Calculated properties

Within GGA-PBE, a (110)-oriented MnCoAlSi surface in F-43m, no. 216 (4.0 Å thin film) (remark: doubtful) is found to have an E_vac − EF of 4.76 eV. Within GGA-PBE, the (110) surface of HfTiN2 in P4/mmm (6.6 Å film) is found to have an E_vac − EF of 2.40 eV.